Computed values

Compound	Symmetry	Case	Theory	Remark	Result
ThSi2-type YSi$_2$	I4$_1$/amd, no. 141	substitutional Cd impurity at the Si site, 1 out of 20	r²SCAN+D3(BJ)-ATM	-	D(E) averaged from about 0.4 eV below to about 0.4 eV above E$_F$ 0.388 states/eV per atom
Cd3 S1 Te3 Zn1	R3m, no. 160	-	optPBE-vdW	-	calculated smallest direct gap 0.260 eV
Co2 Ga2 Sr1	-	film, in (100) orientation,, approximately 10 Å thick, with Sn on the outermost Ga sites	r2SCAN meta-GGA	-	D(E) averaged from about 0.2 eV below to about 0.2 eV above E$_F$ 0.577 states/eV per atom; spin polarization around the Fermi energy -12.47 %; maximum site-projected spin moment 1.672 μ_B
C54 TiGe$_2$(110) surface	-	thickness t = 4.3 Å	HSE12	doubtful	WF 3.95 eV